Calculated properties

low-density a-InGaZnO4 model with ρ = 5.53 g·cm⁻³, Ga atom (bonded to 4 O; 3.76 Å from the defect) at interstitial H (charge +1; as a hydroxyl; nearest metals Zn at 2.3 Å, Zn at 2.4 Å, In at 2.5 Å, Ga at 2.7 Å and Ga at 3.4 Å) by r2SCAN (remark: such values missed their lab check; a learned potential made the glass) -> ⁷¹Ga C_Q 15.8 MHz, electric-field-gradient (EFG) asymmetry η 0.31